Simulation summary

[HSE] monoclinic hafnium oxide in P2_1/c, Ti_{Hf}-N_{i} pair, charge +2, spin 1/2, about C1 symmetry, nucleus: Hf with 7 O at 2.03 to 2.43 Å, 3.23 Å from the atom with the most spin (remark: the isotropic part lacks core polarization): ¹⁷⁷Hf A-tensor eigenvalue of smallest magnitude = 11.4 MHz, intermediate-magnitude principal value of the ¹⁷⁷Hf hyperfine tensor = 11.6 MHz, ¹⁷⁷Hf HFC principal value Aii (greatest in magnitude) = 15.4 MHz